When Cd2Hg2SeSTe2 [Pmm2] (-2.25% biaxial strain in the (010) plane) is calculated with DFT (PBEsol), the maximum first-shell bond length around selenium is 2.691 Å and the strain perpendicular to the (010) plane is 2.287 %.